Crystal; Symmetry; System; Functional; Remark; Result
Nb3ReSe8; Cm, monoclinic; nanosheet, 2 layers; HSEsol; doubtful: this k-mesh is coarse for a metal; WF 5.41 eV
VTaO4; C2/m; -; GGA-PBEsol; doubtful: it relaxed to a cell whose proportions differ from the given one's by over 8%; theoretical E_gap (HOMO-LUMO) 0.000 eV